formula	symmetry	case	functional	density of states within about 0.4 eV of the Fermi energy [states/eV per atom]
ordered SnS$_{1.5}$Te$_{0.5}$	Ima2, #46	Bi dopant on a Sn site (next to 4 S and 2 Te), x_Bi = 12.5%	LAK	0.162
Si$_2$GeC	P$\bar{4}$m2, #115	-	LDA	0.163